First-principles data

S located at the Σ5 (001) twist grain boundary of fcc Ir, one solute atom per 0.74 nm² by PBEsol (remark: the same calculation in r2SCAN missed its lab check) → segregation energy at the most stable site, relative to a substitutional site in bulk Ir (negative = favorable segregation) -1.63 eV